amorphous InGaZnO₄ with a low mass density of 5.24 g cm⁻³, Ga atom (bonded to 4 O; 3.53 Å from the defect) at an O vacancy (charge +2; the missing O was bonded to 1 Ga and 2 Zn; nearest metals Zn at 1.9 Å, Zn at 2.0 Å, Ga at 2.2 Å, Zn at 3.3 Å and Ga at 3.5 Å)
functional: LAK on r2SCAN geometries
remark: such values missed their lab check; a learned potential made the glass; the sign means little, as η is near 1
⁷¹Ga QCC (C_Q): -20.6 MHz